Simulation summary

- GaInRh4Sc2 in #123: DFT (r2SCAN) minimum Rh–Ga interatomic distance 2.69 angstrom, minimum Sc–Rh interatomic distance 2.69 angstrom, minimum Rh–In interatomic distance 2.76 angstrom
- La3In3Al in C2/m: DFT (r2SCAN) number of electrons in occupied 5p states per In atom 2.2, occupied In 5p band centre relative to E_F -1.67 eV, number of electrons in occupied 3p states per Al atom 2.1, occupied Al 3p band centre relative to E_F -2.46 eV